DFT results

HfO2/GaN(0001), N atom (bonded to 4 Ga at 1.93 to 1.95 Å; 6.2 Å into the GaN from the interface at the N face (000-1) of GaN) in a stack by HSE06 ΔSCF (remark: atoms' shifts narrowly missed their lab check; one small model of the interface) → EB − ⟨EB⟩ for N 1s (average taken inside the GaN) -0.01 eV
gaseous Nb(NtBu)Cl3⁺, doublet, cation of: (tert-butylimido)trichloroniobium by ωB97X-D3(BJ) → lowest spin population on an individual chlorine atom from Hirshfeld analysis 0.02, maximum Hirshfeld Nα − Nβ on one Cl atom 0.08
(La, Nb) co-doped monoclinic HfO2 (P21/c) with 3.12% La and 3.12% Nb on the cation sites, stress-free, one quasi-random Hf30LaNbO64 cell by r2SCAN+rVV10 → effective coordination number of La 6.7, average bond length of La 2.346 Å, effective coordination number of Hf 6.7, average bond length of Hf 2.128 Å, effective coordination number of Nb 6.4, average bond length of Nb 2.044 Å
silanol-terminated SiO2 (α-cristobalite, (101) face) with 4.9 single ≡Si–OH sites per nm², N atom (in AlClH2N; bonded to 2 H and Al; accepting an H bond from O) of the adsorbed product of the step O-AlCl2* + NH3 → O-AlCl(NH2)* + HCl (earlier: AlCl3 monomer binds at O-H and loses Cl as HCl), coverage 0.61 per nm² by PBEsol ΔSCF on r2SCAN+rVV10 geometries (remark: not checked against measurements; the product may have lower forms) → EB(N 1s) − EB(N 1s of N bonded to 3 H in gas-phase NH3) -1.20 eV